monoclinic TiSn2S6 (C2/m, monoclinic), Bi_Sn defect, 1/6 substitution by PBE+D3(BJ) → ΔE_sub 1.08 eV
triclinic ordered Ge0.4Si0.6 (P-1, triclinic), Sb_Ge defect (next to 2 Ge and 2 Si), 1/16 substitution by PBE → ΔE_sub 0.91 eV
trigonal ordered Ga0.5Al0.5N (P3m1, trigonal), Si_Al defect (site 2 of 3), 1/12 substitution by r²SCAN → ΔE_sub 3.09 eV
C15 TiCo2 (Fd-3m, cubic), Ni_Co defect, 1/16 substitution by r²SCAN → ΔE_sub -0.25 eV
rhombohedral ordered Si0.75Ge0.25O2 (R-3, rhombohedral), Sb_Si defect, 1/6 substitution by AM05 (remark: doubtful: it includes the strain energy of another functional's geometry) → ΔE_sub 6.13 eV
Al2TeSe, Hg substituting for Al (next to 1 Al and 3 Te) in a sheet, 1 in 18 by PBE → ΔE_sub 1.02 eV
CaF2 (Fm-3m), O substituting for F, 1 in 16 by SevenNet-l3i5 (machine-learned potential) → ΔE_sub 4.35 eV
tetragonal BaPbTi2O6 (I4mm, tetragonal), Cu_Pb defect, 1/4 substitution by PBEsol → ΔE_sub 2.33 eV
rhombohedral Zr3Ge3N8 (R3, rhombohedral), C_N defect (next to 3 Ge), 1/16 substitution by PBE → ΔE_sub 1.83 eV
cubic Mg (Fm-3m, cubic), Au_Mg defect, 1/27 substitution by PET-OMAD-S (machine-learned potential) → ΔE_sub -1.11 eV
orthorhombic Ti8CN3 (Cmmm, orthorhombic), S_N defect (site 2 of 2), 1/6 substitution by PBEsol → ΔE_sub 2.14 eV
TiTaAl4 (Imma), Si substituting for Al (site 2 of 4), 1 in 16 by PET-MAD-S 1.6 (machine-learned potential) → ΔE_sub 0.15 eV
monoclinic Li3LaCSe (Cm, monoclinic), As_Se defect, 1/4 substitution by PBE → ΔE_sub 1.83 eV
tetragonal TiAu2 (I4/mmm, tetragonal), vanadium at the Ti position, 1/9 substitution by PBEsol → ΔE_sub 1.38 eV
Ag3Cl2Br (Immm), Cu substituting for Ag (site 1 of 2), 1 in 15 by PBE → ΔE_sub 0.15 eV
monoclinic Ga5AlN6 (Cm, monoclinic), P_N defect (site 3 of 6), 1/18 substitution by SevenNet-l3i5 (machine-learned potential) → ΔE_sub 3.00 eV